Calculated properties

We ran rev-vdW-DF2//r²SCAN+rVV10 on the etch step (*O)SiF3 + HCOOH(g) → *OH + SiF3(OCHO)(g) (HCOOH breaking the last Si-O back bond; once the site has reacted with 2 HF) on amorphous SiO2 with a surface OH density of 4.1 nm⁻² (Si center with bond distances of 1.56, 1.57 and 1.57 Å to F and 1.60 Å to O before reaction, 1.60 Å bond cleaved, 1.45 nm² simulation cell) (remark: r2SCAN+rVV10 missed its lab check on barriers; a higher saddle may lie on the way; one patch of a glass that a learned potential made; one site of one small amorphous model; the saddle covers only a later part of the step; the surface is metastable, as it has a lower form) and found that its activation energy from the adsorbed state is 0.89 eV and its E_TS (relative to separated reactants) is 0.35 eV.